First-principles data

We ran LDA on Li2PdCu9 (space group P-3m1) (remark: doubtful: it includes the strain energy of another functional's geometry) and found that its mixing enthalpy with respect to Pm-3m PdCu3 and Pm-3m LiCu3 is -6.163 meV per atom.